Computed values

Al(CH2CHCH2)(C2H5)2* dissociation to Al(C2H5)2* + CH2CHCH2* on Ni2Al3(10-11)-Al; r²SCAN+rVV10//rev-vdW-DF2 (remark: the same calculation in rev-vdW-DF2 missed its lab check); activation barrier from the adsorbed reactant 0.14 eV; energy of the transition state relative to the gas-phase reactant -2.33 eV
O_i point defect near the interface of a-HfO2 on a-InGaZnO4, 0.0 Å into the amorphous HfO2 from interface 1, bonded to 2 O at charge +2, bonded to 1 Ga + 1 Hf + 1 Zn at charge -2; DFT-HSE06 (remark: one site in one model; one charge is only metastable; the glass itself may hold the carrier; includes a wider rearrangement of the stack; the defect moves or rebonds away from this site; not converged with the cell's size; its depth differs with its charge; this method missed its lab check); transition level above valence band of amorphous InGaZnO4 (-1/-2) 0.03 eV; transition level below conduction band of amorphous InGaZnO4 (-1/-2) 2.59 eV; transition level above valence band of amorphous HfO2 (-1/-2) -0.24 eV; transition level below conduction band of amorphous HfO2 (-1/-2) 5.79 eV
cubic dysprosium sesquioxide, Sr_Dy, on the 8a site with 6 O neighbours at a mean 2.28 Å; DFT-r2SCAN; distance from the Sr atom to its nearest neighbour, O (charge 0) 2.42 Å; displacement of the Sr atom from the lattice site (charge 0) 0.04 Å
O-precovered Ir(111)-(2×2) (¼ ML, fcc hollows) after F uptake of 23.6 per nm², reaction HF(g) → F(surface) + 1/2 H2(g), 1.02 nm² cell; rev-vdW-DF2//r²SCAN+rVV10 (remark: r2SCAN+rVV10 missed its lab check; a rebuilt layer, which a real surface needn't reach); mean reaction energy (from zero up to this coverage) 0.79 eV
zinc-blende indium monoantimonide, Nb_In; DD-RSH-CAM (remark: this method missed its lab check); only stable charge 0.00 e
the aqueous cleavage of the Si-O bond of SiF3-OSi(OH)3 (a cluster model of SiO2) by OH⁻, 2 further explicit waters, etchant at 1 mol/L, associative path; DLPNO-CCSD(T)/CBS//B3LYP-D4 plus ωB97M-V/SMD solvation (remark: this method missed its lab check; the change with temperature is unreliable); log10 of the Eyring rate per bond in s⁻¹ (80 °C, 1 mol/L of etchant) -0.3
wurtzite gallium mononitride (P63mc), B_Ga-Mn_Ga pair, charge -1, C1 symmetry, local vibrational mode: the 4th highest of 7, mainly a stretch of N-B, in a phonon gap; DFT-r2SCAN; share of the mode's kinetic energy (on an N 1.71 Å from the defect's B) 0.34; share of the mode's kinetic energy (on the defect's B) 0.26; share of the mode's kinetic energy (on an N 1.69 Å from the defect's B) 0.17; angle of the motion from the c axis (for the defect's B) 23 degrees
reaction Ni(tmeda)Cl2* → Ni(CH3N(CH3)CH2CHN(CH3)CH3)Cl2* + H* on Al-terminated NiAl(100), tmeda: tetramethylethylenediamine; optB88-vdW//rev-vdW-DF2 (remark: this method puts whole depositions too far uphill); reaction energy (each species adsorbed separately) -0.40 eV